DFT results

La$_4$Cu$_8$Ge$_2$Sb$_5$P (I$\bar{4}$2m) by r2SCAN => mean density of states in a window of roughly ±0.4 eV centred on E$_F$ 0.208 states/eV per atom, enthalpy of mixing ΔH$_{mix}$ from the P$\bar{4}$m2 end members La$_2$Cu$_4$GeSb$_3$ and La$_2$Cu$_4$GeP$_3$ -2.625 meV atom⁻¹
HfTi3Ge4 (Pmmm), neutral Hf-on-Ti antisite (next to 8 Ge and 4 Ti), 32-atom cell by r2SCAN => mean density of states in a window of roughly ±0.4 eV centred on E$_F$ 0.469 states/eV per atom
InGa2N2As (P3m1), neutral As vacancy, 24-atom cell by r2SCAN => mean density of states in a window of roughly ±0.4 eV centred on E$_F$ 0.180 states/eV per atom
LaAg$_2$Sn$_2$ (P4/nmm) by PBEsol => mean density of states in a window of roughly ±0.4 eV centred on E$_F$ 0.389 states/eV per atom
BaTi$_2$HfO$_6$ (Pmn2$_1$) by PBEsol => mean density of states in a window of roughly ±0.4 eV centred on E$_F$ 0.426 states/eV per atom, spin polarization near E$_F$ 74.56 %, maximum site-projected spin moment 0.660 μ_B
Ti3TaWC5 (R3m), neutral C vacancy (site 4 of 5), 40-atom cell by HISS => mean density of states in a window of roughly ±0.4 eV centred on E$_F$ 0.195 states/eV per atom
MnRuFeGa (R3m), Ga-site Zn, 1 of 8 replaced by r2SCAN => mean density of states in a window of roughly ±0.4 eV centred on E$_F$ 0.727 states/eV per atom, spin polarization near E$_F$ -2.42 %, net magnetic moment of the simulation cell (spin only) 2.629 μ_B, maximum site-projected spin moment 3.493 μ_B
PtPd$_2$Te$_6$ (P$\bar{3}$m1), Te-site I (site 2 of 3), 1 of 24 replaced by PBEsol => mean density of states in a window of roughly ±0.4 eV centred on E$_F$ 0.460 states/eV per atom